| Crystal | System | Functional | Remark | S 2p core-level binding energy shift from the defect-free crystal [eV] |
|---|---|---|---|---|
| cubic zinc(II) sulfide | (Ag_Zn–H_i) defect complex, charge 0, atom: S with 1 H at 1.37 Å and 3 Zn at 2.39 Å, 1.4 Å from the defect | PBEsol ΔSCF on r2SCAN geometries | such values missed their lab check, which had only other elements | 0.85 |